We ran PBE0-D3(BJ)//ωB97X-D3(BJ) on the reaction of MoO2BrF with HF to form MoO2F2 and HBr in the gas phase (remark: the same calculation in ωB97M-V missed its lab check on activation energies) and found that its activation enthalpy at 298 K (from separated reactants, singlet path) is 41.7 kJ/mol.

We ran hybrid DFT (HSE06) on substitutional nitrogen (N_O) near the interface in an amorphous HfO2-on-InGaZn4O7 stack, both layers amorphous (6.5 Å deep in the a-InGaZn4O7 layer measured from interface 2, bonded to 1 Ga, 1 In and 2 Zn) (remark: one site in one model; this method missed its lab check) and found that its isotropic N-14 hyperfine coupling of the atom with the most spin (charge state 0) is 26.2 MHz.

When Ge migration by the vacancy mechanism in HfC (Fm-3m) (on C's site, paired with a vacancy of C, rich limits set by the pure elements or spontaneous vacancies, ignoring other compounds) is calculated with PBEsol on r2SCAN geometries (remark: the same calculation in r2SCAN missed its lab check; diffusion in real samples may be far faster), the activation energy of diffusion with equilibrium vacancies (Hf-rich) is 3.33 eV and the activation energy of diffusion with equilibrium vacancies (C-rich) is 4.55 eV.

When the band of the symmetric Hf-O stretch of OH bonded to two Hf (2 modes per cell) at the reacting site after the step O-H* + HfCl4 → O-HfCl3* + HCl on OH-terminated amorphous HfO2 (6.7 OH nm⁻²) (1.2 nm² per periodic cell) is calculated with DFT (PBEsol) (remark: one small patch, and a learned potential made the glass; the product may have lower forms), the mean length of the stretching bonds is 2.128 Å.

When the gas-phase dissociative ionization e⁻ + SiCl3(NEt2) → SiCl3⁺ + NEt2 + 2 e⁻ is calculated with CCSD(T)//ωB97X-D3(BJ) (remark: not checked against measurements), the thermochemical threshold energy at 0 K is 12.09 eV.

When the etch step (*O)3Si(OH) + HF(g) → (*O)3SiF + H2O(g) (HF replacing OH) on amorphous SiO2 with 1.4 free OH per nm² (at the Si that starts bonded to O at 1.62, O at 1.64, O at 1.64 and O at 1.66 Å, whose 1.62 Å bond breaks, 1.45 nm² cell) is calculated with transition-state theory on RPBE//r2SCAN+rVV10 (remark: r2SCAN+rVV10 missed its lab check on barriers; one patch of a glass that a learned potential made; one site of one small amorphous model; other bonds change too; the surface is metastable, as it has a lower form), the log10 of the rate constant of crossing the barrier in s⁻¹ (from the adsorbed state, 25 °C) is -8.9.

We ran RPBE//rev-vdW-DF2 on MoO2I2 adsorbed on Mo(321) precovered with 16.2 B per nm² (1.11 nm² cell) (remark: the same calculation in rev-vdW-DF2 missed its lab check on clean surfaces; it may split as it lands; the search may have missed a lower arrangement of the layer) and found that its adsorption energy (negative if bound) is -1.51 eV.

When amorphous TeO2 with one added Mo atom (q = +4 e, Fermi level in mid-gap, arithmetic mean over the global-minimum sites of the cells) is calculated with DFT (r2SCAN) (remark: not checked against measurements; a learned potential made the glass), the solution energy (against bulk Mo) is -0.89 eV and the solution energy (against a free Mo atom) is -6.50 eV.

We ran HSE06 ΔSCF on r2SCAN+rVV10 geometries on an O atom (bonded to C, and to Zn of the surface; O-C 1.17 Å, O-surface Zn 2.27 Å) of intact adsorbed Mo(CO)6 on hydroxylated wurtzite ZnO(0001), with 5.6 bridging OH per nm² (coverage 0.92 per nm²) (remark: its lab check passed, but had no case like this; the slab has an unscreened polarization field; the slab's own field lowers the top's lines by roughly 0.2 eV against the substrate's; a bond of the surface opens) and found that its core-level O 1s binding energy (from the vacuum level of the adsorbate-free surface, calibrated to one measured line) is 536.07 eV and its core-level O 1s binding-energy shift (relative to the substrate's own line) is 2.96 eV.

When an H atom (neighbours Ga at 1.55 Å (which has 3 O), In at 2.09 Å (3 O); nearest O at 2.81 and 2.84 Å) at an O vacancy holding one H (charge -1; as H on metal; the missing O was bonded to 1 In, 1 Ga and 1 Zn; nearest metals Ga at 1.7 Å, In at 2.2 Å, Zn at 2.4 Å, Zn at 3.1 Å and Zn at 3.2 Å) in a-In–Ga–Zn–O with cation ratio In:Ga:Zn = 1:1:2 is calculated with HSE06 on r2SCAN geometries (remark: such values missed their lab check, which had only other elements; a learned potential made the glass; it may ionize in a larger cell; metals trap two of the electrons, and in HSE06 such forms are almost never as stable as charge +1), the quadrupole coupling C_Q of ²H is 0.096 MHz and the field-gradient asymmetry η is 0.04.

We ran G0W0@ωB97X-D3(BJ)//ωB97X-D3(BJ) on gaseous ZnH(OH) (name: hydrido(hydroxo)zinc) and found that its binding energy of occupied level 1 (counted from the highest, with levels of like energy grouped) is 11.1 eV.

When the indium-vacancy pair (In_{Ga}–V_{O}) in monoclinic gallium(III) oxide (charge +1, spin 1/2, on the Ga site with 4 O at a mean 1.84 Å and the O site with 3 Ga at a mean 1.91 Å, about Cs symmetry, nucleus: Ga with 5 O at 1.90 to 2.03 Å, 3.31 Å from the atom with the most spin, mean of 2 alike) is calculated with PBEsol on HSE06 geometries (remark: this charge is never the stable one), the quadrupole coupling eQVzz/h of ⁶⁹Ga is 23.0 MHz and the net spin on the atom (in its Voronoi cell) is 0.060 electrons.

We ran DFT (r2SCAN) on a regular N atom near the interface of Si3N4 on Si(001) (0.1 Å into the Si from interface 1, total charge +1, reaction: H in a bond of the channel → H on the interface's N) (remark: one path at one site in one model; not checked against measurements) and found that its forward barrier is 1.12 eV.

When AlN(10-10) whose top Al and N atoms carry one OH and one H respectively, after Br has displaced 1.1 OH per nm² (0.93 nm² slab cell) is calculated with HSE06//r2SCAN+rVV10 (remark: the starting surface has a lower form), the highest occupied level of the slab's upper half (relative to vacuum) is -7.88 eV and the lowest unoccupied level of the slab's upper half (relative to vacuum) is -2.01 eV.

We ran DFT (r2SCAN) on the carbon-carbon pair (C_{Si}–C_{Si}) in 3C-silicon carbide (3C polytype, charge +1, Cs symmetry, local vibrational mode: the 5th highest of 5, mainly a stretch of C-C, in a phonon gap) (remark: its lab check passed, but had no case like this) and found that its isotope shift of the harmonic wavenumber (¹³C in place of ¹²C at both of the defect's C) is -2.3 cm-1.

When the oxygen-silicon pair (O_{As}–Si_{As}) in GaAs (gallium(III) arsenide) (charge -1, spin 1/2, about C1 symmetry, nucleus: Ga with 4 As at 2.45 to 2.46 Å, 4.05 Å from the atom with the most spin, the lower in isotropic coupling's size of 2 such) is calculated with PBEsol on HSE06 geometries (remark: this charge is never the stable one; the isotropic part lacks core polarization), the isotropic ⁶⁹Ga hyperfine coupling a is 88.8 MHz and the axial ⁶⁹Ga hyperfine coupling b (A∥ = a + 2b) is 4.67 MHz.

We ran harmonic transition-state theory on r2SCAN+rVV10//rev-vdW-DF2 on the reaction Rh(C2H4)2(Cp)* → Rh(cyclo[CCHCHCHCH])(C2H4)2* + H* on Si-terminated MnP-type RhSi(011) (axes b < a < c) (remark: the same calculation in rev-vdW-DF2 missed its lab check on barriers; an adsorbate's ring lies on the surface, and has nearly left its metal) and found that its log10 of the backward rate constant in s⁻¹ (300 °C, per site at unit coverages) is -2.0.

We ran hybrid DFT (HSE06) on the calcium-tantalum pair (Ca_{Zr}–Ta_{Zr}) in monoclinic zirconium dioxide (P21/c) (charge 0, spin 1/2, about C1 symmetry, nucleus: Ta with 7 O at 1.85 to 2.27 Å, part of the defect, 4.4 Å from the atom with the most spin) (remark: transition-metal guests' couplings missed their lab check; this charge is never the stable one; the PAW potential made test molecules' isotropic parts too large; the isotropic part lacks core polarization; in a test radical the isotropic part was over 25% off the all-electron value) and found that its principal ¹⁸¹Ta hyperfine value (smallest in size) is 0.07 MHz, its principal ¹⁸¹Ta hyperfine value (middle in size) is 0.12 MHz and its principal ¹⁸¹Ta hyperfine value (largest in size) is -0.17 MHz.

We ran hybrid DFT (HSE06) on a Ga vacancy near the interface of Al2SiO5 on GaN(0001) (3.5 Å into the GaN from interface 1, the Ga face, (0001), of GaN against Al2SiO5, at a site bonded to 4 N) (remark: one site in one model; the defect moves or rebonds away from this site; includes a wider rearrangement of the stack; not converged with the cell's size; an unsure charge correction; this method missed its lab check) and found that its transition level above valence band of GaN (+4/+3) is 0.77 eV, its transition level below conduction band of GaN (+4/+3) is 2.44 eV, its transition level above valence band of amorphous Al2SiO5 (+4/+3) is 1.55 eV and its transition level below conduction band of amorphous Al2SiO5 (+4/+3) is 4.16 eV.

We ran LAK on r2SCAN geometries on a Ga atom (neighbours O at 1.78, 1.83 and 1.88 Å; H at 2.08 Å; nearest metal In at 2.72 Å; 2.08 Å from the defect) at an O vacancy holding one H (charge 0; as H on metal; the missing O was bonded to 2 In and 1 Ga; nearest metals In at 2.0 Å, In at 2.1 Å, Ga at 2.2 Å, Ga at 3.4 Å and In at 3.5 Å) in non-crystalline InGaZnO4 formed by cooling at 270 kelvin per picosecond (remark: not checked against measurements; a learned potential made the glass; the structure isn't a minimum in HSE06; the isotropic part lacks core polarization; this form is never the stable one in HSE06) and found that its isotropic ⁶⁹Ga hyperfine coupling is 456 MHz, its principal ⁶⁹Ga hyperfine value (smallest in size) is 415 MHz, its principal ⁶⁹Ga hyperfine value (middle in size) is 421 MHz and its principal ⁶⁹Ga hyperfine value (largest in size) is 533 MHz.

We ran DFT (PBEsol) on the band of the antisymmetric Ge-H stretch of GeH2 bonded to two Ge (one mode per cell) at the reacting site after the step Ge2H6(g) → Ge2H5* + H* (at the two atoms of one dimer (bare Ge and bare Ge)) on Si(001)-(2×1) slab with the remaining surface sites passivated by hydrogen (2.4 nm² per periodic cell) (remark: the product may have lower forms) and found that its harmonic wavenumber is 2066 cm-1.

We ran hybrid DFT (HSE06) on the H-decorated V_O near the interface between Al2O3 and GaN(0001) (1.1 Å into amorphous Al2O3 from interface 1 (Ga face, (0001), of GaN)) (remark: one site in one model; this method missed its lab check) and found that its isotropic Ga-69 hyperfine coupling of the atom with the most spin (charge state 0) is 3082.7 MHz.

We ran DFT (r2SCAN) on an extra Co atom in amorphous GeS2 (charge +3, mean over cells' lowest sites) (remark: a learned potential made the glass; the guest binds to a flaw of the glass in some cells; charge or spin leaves the guest in some cells) and found that its Bader charge of Co is 0.87 e and its net spin moment is 3 μB.

When the magnesium-silicon pair (Mg_{Si}–Si_{N}) in β-silicon nitride (charge q = +1, host site N (CN 3, d(N–Si) = 1.73 Å)) is calculated with DFT (r2SCAN), the Bader charge of N (one atom 1.8 Å from the defect's centre) is -2.33 e, the Bader charge of N (mean over 2 atoms 1.9 Å from the defect's centre) is -2.30 e, the Bader charge of Si (one atom 2.0 Å from the defect's centre) is 1.52 e, the Bader charge of Si (one atom 2.9 Å from the defect's centre) is 2.27 e, the Bader charge of N (one atom 2.9 Å from the defect's centre) is -2.31 e and the Bader charge of Si (one atom 3.0 Å from the defect's centre) is 2.25 e.